Calculated properties

## Y6FeTe2 (space group P-62m), Cl substituting for Te, 1 in 6
r2SCAN results
average DOS within approximately ±0.4 eV of the Fermi level: 0.849 states/eV per atom
spin polarisation near the Fermi level: 2.89 %
M_tot per cell: 3.792 μB
maximum site-projected spin moment: 2.603 μB

## Ir₂MnMo (space group P4/mmm, #123)
PBEsol results
average DOS within approximately ±0.4 eV of the Fermi level: 0.680 states/eV per atom
spin polarisation near the Fermi level: -11.20 %
maximum site-projected spin moment: 1.770 μB

## MgAu3Cu (space group C2/c), Pb substituting for Mg, 1 in 6
OFR2 results
average DOS within approximately ±0.4 eV of the Fermi level: 0.286 states/eV per atom

## Ga₂Pd₄YCa (space group P-6m2, #187), neutral calcium vacancy, 32-atom simulation cell
HSE06 results
average DOS within approximately ±0.4 eV of the Fermi level: 0.378 states/eV per atom

## PdPt3Ni4Ge2Ti2 (space group I4mm)
optPBE-vdW results
remark: doubtful: the average over energy may be far from the value at the Fermi level itself, and can even change the other way
average DOS within approximately ±0.4 eV of the Fermi level: 0.498 states/eV per atom

## Mo₄Ge₃Si₅ (space group P4mm, #99), neutral silicon vacancy (site 5 of 5), 48-atom simulation cell
r2SCAN results
average DOS within approximately ±0.4 eV of the Fermi level: 0.259 states/eV per atom

## antiperovskite AlLa₃N (space group Pm-3m, #221), germanium on the aluminum site, 1 of 8 replaced
HSE06 results
average DOS within approximately ±0.4 eV of the Fermi level: 0.404 states/eV per atom

## La2Pd2In (space group P4/mbm), neutral Pd-on-In antisite, 30-atom cell
HISS results
average DOS within approximately ±0.4 eV of the Fermi level: 0.482 states/eV per atom

## ZnNiPd₂ (space group Fm-3m, #225), gold on the palladium site, 1 of 16 replaced
PBEsol results
average DOS within approximately ±0.4 eV of the Fermi level: 1.254 states/eV per atom
spin polarisation near the Fermi level: -37.11 %
M_tot per cell: 3.542 μB
maximum site-projected spin moment: 0.408 μB

## Bi₄PdRh (space group P4/mmm, #123), lead on the bismuth site, 1 of 16 replaced
BEEF-vdW results
average DOS within approximately ±0.4 eV of the Fermi level: 0.514 states/eV per atom

## MoW2O8 (space group Amm2), N substituting for O (site 2 of 6), 6.25% N
MGGAC results
average DOS within approximately ±0.4 eV of the Fermi level: 0.185 states/eV per atom

## Cd₅S₃Se₂ (space group Immm, #71), neutral selenium vacancy, 30-atom simulation cell
PBEsol results
average DOS within approximately ±0.4 eV of the Fermi level: 0.121 states/eV per atom

## Cu3Sn (space group P63/mmc), Re substituting for Sn, 1 in 6
r2SCAN+SOC results
average DOS within approximately ±0.4 eV of the Fermi level: 0.368 states/eV per atom

## beta-ZrSi (space group Cmcm, #63), manganese on the zirconium site, 1 of 12 replaced
HSE06 results
average DOS within approximately ±0.4 eV of the Fermi level: 0.271 states/eV per atom
spin polarisation near the Fermi level: 3.38 %
M_tot per cell: 3.643 μB
maximum site-projected spin moment: 4.173 μB

## In₅Ti₂ (space group P4/mbm, #127), hafnium on the titanium site, 1 of 8 replaced
HSE03 results
average DOS within approximately ±0.4 eV of the Fermi level: 0.532 states/eV per atom

## Zr₂HfSe₃TeS₂ (space group Cm, #8)
LDA results
average DOS within approximately ±0.4 eV of the Fermi level: 0.202 states/eV per atom

## Ga₃Ti₁₀As₃ (space group P-62m, #189)
PBEsol results
average DOS within approximately ±0.4 eV of the Fermi level: 0.763 states/eV per atom

## In₂AuSc₃ (space group P4/mmm, #123), zinc on the indium site, 1 of 8 replaced
HSE06 results
average DOS within approximately ±0.4 eV of the Fermi level: 0.518 states/eV per atom

## Hf12NiPd11Ga12 (space group P3)
HISS results
average DOS within approximately ±0.4 eV of the Fermi level: 0.229 states/eV per atom

## BiSb2GaTe6 (space group Cm), neutral Te vacancy (site 4 of 6), 30-atom cell
rVV10 results
remark: doubtful: the average over energy may be far from the value at the Fermi level itself, and can even change the other way
average DOS within approximately ±0.4 eV of the Fermi level: 0.316 states/eV per atom

## RuB (space group P-6m2, #187), nitrogen on the boron site, dopant: N, 5.56%
r2SCAN results
average DOS within approximately ±0.4 eV of the Fermi level: 0.293 states/eV per atom

## Sn₈IrLa₂ (space group Cmmm, #65), bismuth on the tin site (site 2 of 3), 1 of 24 replaced
r2SCAN results
average DOS within approximately ±0.4 eV of the Fermi level: 0.425 states/eV per atom

## V₂Ti₃ZrSi₆ (space group Pm, #6), neutral silicon vacancy (next to 4 Si and 8 Ti), 24-atom simulation cell
r2SCAN results
average DOS within approximately ±0.4 eV of the Fermi level: 0.660 states/eV per atom

## In₄Au₃CuAgPd₃ (space group P3m1, #156)
AM05 results
average DOS within approximately ±0.4 eV of the Fermi level: 0.324 states/eV per atom

## In₂Zr₉Sc (space group P4/mmm, #123), tin on the indium site, 1 of 4 replaced
PBEsol results
average DOS within approximately ±0.4 eV of the Fermi level: 1.143 states/eV per atom

## W3SnS4Se4 (space group Pm), As substituting for S (site 1 of 4), 1 in 8
r2SCAN results
average DOS within approximately ±0.4 eV of the Fermi level: 0.331 states/eV per atom

## W₂HfC₂ (space group R-3m, #166), phosphorus on the carbon site, 1 of 14 replaced
PBEsol results
average DOS within approximately ±0.4 eV of the Fermi level: 0.435 states/eV per atom

## CaPtSn (space group P31m), Zn substituting for Sn, 1 in 9
HSE06 results
average DOS within approximately ±0.4 eV of the Fermi level: 0.354 states/eV per atom

## Pd₃ZrGe₃Si (space group Pm, #6), neutral silicon antisite on the germanium site (next to 4 Ge, 5 Pd and 1 Zr), 32-atom simulation cell
HSE12 results
average DOS within approximately ±0.4 eV of the Fermi level: 0.331 states/eV per atom

## Mg5In6Ga (space group Immm), Cd substituting for Mg (site 3 of 3), 10% Cd
HSE06 results
average DOS within approximately ±0.4 eV of the Fermi level: 0.344 states/eV per atom

## Fe₃MnSe₄ (space group P-42m, #111), arsenic on the selenium site, 1 of 16 replaced
GAM results
average DOS within approximately ±0.4 eV of the Fermi level: 0.799 states/eV per atom
M_tot per cell: 0.090 μB
maximum site-projected spin moment: 3.058 μB

## PbPdLa (space group P31m, #157), magnesium on the lead site, 1 of 9 replaced
r2SCAN results
average DOS within approximately ±0.4 eV of the Fermi level: 0.450 states/eV per atom